Computed values

[DFT (PBEsol)] fluorite-type NiSi2: electrical resistivity at 300 K = 10.9 μΩ cm; vs experiment: resistivity = 50 μΩ cm (approximate value, silicide formed at 750 C)
[EAM (force field)] AgNiTi4 [Cmmm] (remark: doubtful: it relaxed to a cell whose proportions differ from the given one's by over 8%): frequency of the lowest Γ-point optical mode (negative values denote imaginary frequencies) = 130.0 1/cm